Within GGA-PBEsol, FeNb₅ in P4/mmm (+1.6% biaxial strain in the (001) plane, other dimensions held) is found to have a density of states within about 0.2 eV of the Fermi energy of 1.001 states/eV per atom, a spin polarization near the Fermi level of 5.96 %, a maximum local spin moment of 1.178 μ_B, an energy relative to the unstrained structure of 10.48 meV atom⁻¹ and a mean in-plane stress σ∥ (positive = tensile) of 6.273 GPa.

Al₃CuIr₂Zr₃ in P6̄2m was studied in GGA-PBEsol, where its density of states within about 0.2 eV of the Fermi energy equals 0.362 states/eV per atom.

Hf4PtZn in Cmmm was studied in BLYP, where its density of states within about 0.2 eV of the Fermi energy equals 0.590 states/eV per atom.

Within GGA-PBEsol, NiPtMo₂ in Cmmm is found to have a density of states within about 0.2 eV of the Fermi energy of 0.882 states/eV per atom, a mean magnitude of the group velocity on the Fermi surface of 3.529 10⁵ m/s, a VRH shear modulus G of 131.8 GPa, a VRH Young's modulus of 342.2 GPa, a Drude plasma energy ħω_p averaged over directions of 6.040 eV and a direction-averaged ρλ of 7.894 10⁻¹⁶ Ω m².

Within DFT-LDA, CaLaZnCu in P3m1 is found to have a density of states within about 0.2 eV of the Fermi energy of 0.838 states/eV per atom.

Al₅PtNi₄ in P4/mmm was studied in r2SCAN-L, where its density of states within about 0.2 eV of the Fermi energy equals 0.406 states/eV per atom.

C15 LaPt2 in Fd-3m was studied in GGA-PBEsol, where its density of states within about 0.2 eV of the Fermi energy equals 0.398 states/eV per atom.

NbTa₂AsB₂ in Amm2 (on the lattice of Ta2NbAsP2) was studied in DFT-LDA, where its density of states within about 0.2 eV of the Fermi energy equals 0.802 states/eV per atom.

Tl₃Pd₂ in P3̄m1 was studied in rVV10, where its density of states within about 0.2 eV of the Fermi energy equals 0.338 states/eV per atom.

Within r²SCAN, VCaB₄ in P6/mmm is found to have a density of states within about 0.2 eV of the Fermi energy of 0.393 states/eV per atom, a Drude plasma energy ħω_p averaged over directions of 4.139 eV, a bare in-plane plasma frequency ωp,ab of 4.621 eV, a Drude plasma frequency for light polarized along c of 2.947 eV, a direction-averaged ρλ of 12.00 10⁻¹⁶ Ω m² and a basal-plane ρλ of 10.07 10⁻¹⁶ Ω m².

Within r²SCAN, Ni₂ZrSi₂ in I4/mmm (-0.75% uniaxial strain along [001]) is found to have a density of states within about 0.2 eV of the Fermi energy of 0.529 states/eV per atom, a Drude plasma energy ħω_p averaged over directions of 5.407 eV, a bare in-plane plasma frequency ωp,ab of 4.704 eV, a Drude plasma frequency for light polarized along c of 6.593 eV, a direction-averaged ρλ of 9.611 10⁻¹⁶ Ω m² and a basal-plane ρλ of 11.77 10⁻¹⁶ Ω m².

Within vdW-DF-cx, Ga₂Re₂YC in P4/mmm (on the lattice of YMn2Ga2C) is found to have a density of states within about 0.2 eV of the Fermi energy of 0.438 states/eV per atom.

PtTa in P4/mmm was studied in r2SCAN+rVV10, where its density of states within about 0.2 eV of the Fermi energy equals 0.501 states/eV per atom and its mean magnitude of the group velocity on the Fermi surface equals 6.722 10⁵ m/s.

Pt₂TaSSe₅ in P3m1 (+1.6% biaxial strain in the (0001) plane, other dimensions held) was studied in r2SCAN+D3(BJ), where its density of states within about 0.2 eV of the Fermi energy equals 0.252 states/eV per atom, its energy relative to the unstrained structure equals 6.869 meV atom⁻¹ and its mean in-plane stress σ∥ (positive = tensile) equals 3.072 GPa.

CaLaAl2Si2 in P-3m1 was studied in LDA (VWN), where its density of states within about 0.2 eV of the Fermi energy equals 0.454 states/eV per atom.

Within WC, SnZrYC in P3̄m1 is found to have a density of states within about 0.2 eV of the Fermi energy of 0.398 states/eV per atom.